Calculated properties

Calculations on H loss from SiH3Cl* to give SiH2Cl* and H* on the Si-terminated (111) facet of NiSi2 already carrying 15.6 Ni adatoms per nm² (cell cross-section 1.15 nm^2) with rev-vdW-DF2 (remark: this method missed its lab check on clean surfaces' barriers) yield an intrinsic activation energy of the surface step, from the adsorbed reactant of 0.14 eV, an activation energy of the reverse reaction from the separately adsorbed products of 0.17 eV and an E_a,app (from the gas-phase reactant) of -1.66 eV. With transition-state theory on RPBE//r²SCAN+rVV10, we obtain for the reaction CH3* + H* → CH4(g) (recombinative desorption) at facing atoms of two dimer rows (Si-CH3 and Si-H) on otherwise passivated Si(001)-(2×1):H surface (slab area 2.36 nm² per cell) (remark: r2SCAN+rVV10 missed its lab check on barriers) a barrier-crossing rate constant at 400 °C expressed as log10(k/s⁻¹) of -8.2, a barrier-crossing rate constant at 600 °C expressed as log10(k/s⁻¹) of -3.4, a barrier-crossing rate constant at 800 °C expressed as log10(k/s⁻¹) of -0.4 and a barrier-crossing rate constant at 1000 °C expressed as log10(k/s⁻¹) of 1.7. Calculations on Zr on In's site next to interstitial F in bixbyite In2O3 in Ia-3 (charge +1, spin 1/2, on the In site with 6 O at a mean 2.19 Å, about C1 symmetry, nucleus: In with 6 O at 2.11 to 2.33 Å, 2.33 Å from the atom with the most spin) with PBEsol on HSE06 geometries (remark: a lower, rearranged state exists) yield an indium-115 quadrupole coupling constant eQV_zz/h of 139 MHz and a site spin magnetisation (Voronoi-cell integration) of -0.003 electrons. Calculations on a C atom (bonded to 3 H and C; 2.8 Å above the adsorbate-free surface's top heavy atom) of intact adsorbed dicobalt hexacarbonyl tert-butylacetylene on uncovered (111) face of copper (0.67 nm⁻² coverage) with PBEsol ΔSCF on r²SCAN+rVV10 geometries (remark: not checked against measurements; partly dissociated, with a bond stretched by over 18%) yield a core-level C 1s binding-energy shift (relative to C bonded to 3 H and C in gaseous CCTBA, after adding the adsorbate-free surface's work function) of -1.69 eV. Calculations on Co diffusion along the coincidence interface of Cu(111) with C-terminated 3C-SiC(-1-1-1) (surface cell ratio 13:9, misorientation 13.9°, ε1 = -1.4% and ε2 = -1.4% in SiC) with GGA-PBEsol (remark: the same calculation in r2SCAN missed its lab check; an idealized interface) yield a ΔE for moving the solute from its most stable bulk Cu site to the segregation site (negative = downhill) of -0.14 eV. Calculations on the reaction Si-O + H2 → Si-H + H-O of one molecule with one Si-O bond in amorphous SiOₓ with x = 1.75 (modelled as Si40O70) (lowest found in a search over such bonds) with PBE0-D3(BJ) on r²SCAN+rVV10 geometries (remark: barely checked against measurements; the glass is a bond-switching model; probably about 0.2 eV too low, to judge by coupled cluster on molecules) yield a barrier height ΔE‡ relative to the infinitely separated molecule and glass of 1.75 eV. With r²SCAN+rVV10, we obtain for rs-AlN with 4.17 cation% Li and 4.17 cation% Ta (no applied stress, one SQS realization with cell contents Al44Li2Ta2N48) an ECN of Al of 5.9, an average bond length of Al of 2.020 angstrom, an ECN of Ta of 5.8, an average bond length of Ta of 2.054 angstrom, an ECN of Li of 5.8 and an average bond length of Li of 2.121 angstrom. With r²SCAN+rVV10, we obtain for layered hexagonal Al0.67Sc0.33N (layers constrained to be planar) co-doped with 2.08% Si on the cation sublattice and 2.08% C on the anion sublattice (no applied stress, one SQS realization with cell contents Al31Sc16SiCN47) a mean atomic charge of Al from Bader analysis of 2.51 e, a mean atomic charge of Sc from Bader analysis of 1.87 e, a mean atomic charge of Si from Bader analysis of 2.99 e, a mean atomic charge of N from Bader analysis of -2.30 e and a mean atomic charge of C from Bader analysis of -2.61 e. Calculations on Pt(CO)* on Pt(111) with rev-vdW-DF2 yield a shortest platinum-platinum bond from adsorbate to surface of 2.59 angstrom, an intramolecular Pt–C bond length of the adsorbed species of 1.85 angstrom and an intramolecular C–O bond length of the adsorbed species of 1.15 angstrom. Calculations on the reaction Si-O + H2S → Si-SH + H-O of one molecule with one Si-O bond in amorphous Si36O75H6 cell representing SiO2 with one OH per six silicon atoms (at the TS for cleavage of one typical Si–O bond (length 1.61 Å, Si–O–Si angle 150°, Si center bound to 4 O, departing O to 2 Si)) with r²SCAN+rVV10 (remark: the glass is a bond-switching model) yield a Bader charge on the attacked Si atom of 3.14 e, a net Bader charge on the departing O of -1.51 e, a Bader charge of the molecule-derived S of -0.58 e and an atoms-in-molecules (AIM) net charge of the transferred hydrogen of 0.67 e. With rev-vdW-DF2, we obtain for the transition state for diffusion of N into the Si-terminated hexagonal MoSi2(10-11) surface (adsorbed N at 9.8 nm⁻² (7/cell), least-bound atom only, rest left on the surface, connecting its best site in the top 2.15 Å with its best site 2.15–4.3 Å into the slab) (remark: the layer reconstructs the surface, and other reconstructions may be lower) a maximum displacement of a substrate atom due to all N atoms in the supercell of 1.65 angstrom and a total strain energy of the substrate in the simulation cell, arising from all its N atoms of 6.59 eV. With PW6B95-D3(BJ)//ωB97X-D3(BJ), we obtain for the reactant complex of the gas-phase oxidative addition Rh(EtCp) + SiHCl3 → RhH(SiCl3)(EtCp) (triplet electronic state) (remark: not checked against measurements) an enthalpy relative to the separated reactants at 298 K of -76.9 kJ mol⁻¹.